First-principles data

With r2SCAN+rVV10, we obtain for the (110) ordered In0.125Ga0.875Sb surface (F-43m, #216) a surface formation energy of 0.66 J/m^2.
Calculations on Na2CdTe2 (Ibam, #72) with r2SCAN yield a bulk modulus of 20 GPa.
With HSE06 (on a learned potential's structures, which DFT didn't relax again where its forces were small, with any size correction from that potential's own relaxations, and in HSE06's lattice), we obtain for NbVO4 (Pbcn, #60) (remark: here with no correction for the supercell's size) a HSE06 migration barrier of interstitial Cu along the lowest-energy path of 0.774 eV.
With r2SCAN, we obtain for MnFeAl4 (P4/mmm, #123) (no spin) a ρ_calc of 4.77 g/cc, a cohesive energy Ec of 3.87 eV per atom and a density of states at the Fermi energy of 1.206 per eV per atom.
Calculations on PtGaO4 (I41md, #109) with r2SCAN yield a net spin moment of 0.17 μB per atom.
Calculations on the (110) Ag3InGa2Se6 surface (I-4, #82) with HSE06, as a correction to r2SCAN+rVV10 yield an IP (HSE06) of 6.00 eV and an EA (HSE06, most stable surface) of 4.65 eV.
Calculations on PbGe3S4 (Pm, #6) with the study of doping limits (r2SCAN+rVV10, against HSE06's band edges) yield a CBM energy minus n-type Fermi-level pinning energy of 0.60 eV.
Calculations on HgSn7(SCN)8F8 (Cm) with HSE06+D3 yield a bandgap calculated with spin–orbit coupling (SOC) of 2.55 eV, a ρ_calc of 3.61 g/cc and an energy relative to competing phases of 322 meV per atom.